ZrO2 (No. 14), baddeleyite structure, a < b < c, β = 99°, (110)[001] shear, all other stress components relaxed
functional: DFT (r2SCAN)
length of the most stretched Zr–O bond at 12.2% shear strain: 2.365 Å
length of the most stretched Zr–O bond at 13.1% shear strain: 2.387 Å

α-PbO2-type TiO2 with 4 Sb for Ti and 1 Ti vacancy in 16 formula units, lowest arrangement found, stress-free, space group C2
functional: r²SCAN+rVV10
remark: not checked against measurements; the α-PbO2-type cell's phonons weren't tested
shortest crystallographic axis length: 4.580 Å
length of the second-longest cell vector: 4.953 Å
maximum lattice parameter: 5.564 Å
V_cell/Z: 31.55 Å^3
maximum atomic displacement from ideal positions: 0.19 Å

atomic silicon adlayer on the θ-CuAl2(101) surface with Al/Cu termination, simulation cell of 1.41 nm² in the surface plane
functional: rev-vdW-DF2
remark: not checked against measurements; the surface itself rearranges; lies above a mixture of thinner and denser layers in rev-vdW-DF2
mean energy of formation per adsorbate from SiH4(g) and H2(g) at 6.4 per nm²: -0.18 eV
mean energy of formation per adsorbate from SiH4(g) and H2(g) at 8.5 per nm²: -0.07 eV

reactant complex of the gas-phase protolysis MoH2Cp2 + CH3CH(CH3)OH → MoH(CH3CH(CH3)O)Cp2 + H2, total electron spin 0
functional: PBE0-D3(BJ)//ωB97X-D3(BJ)
remark: not checked against measurements
enthalpy at 298 K with respect to the infinitely separated reactants: -31.6 kJ mol⁻¹